Q: What does r²SCAN give for triclinic Ag5Al2 (P-1, No. 2)?
A: The imaginary part of the interband dielectric function at 3 eV is 8.7 and the imaginary part of the interband dielectric function at 5 eV is 3.6.

Task: estimate the r²SCAN result for monoclinic LaCu6.
Answer: ħω_p 3.10 eV, Fermi-surface rms average of v_F 3.52 ×10⁵ m/s, bulk resistivity × electron mean free path 20.0 ×10⁻¹⁶ Ω m², ħω_p,min 2.66 eV, maximum plasma frequency 3.52 eV and best-axis ρλ 16.1 ×10⁻¹⁶ Ω m²